Computed values

* Se6Sn5(110) surface (C2/m): r²SCAN ionization potential 4.89 eV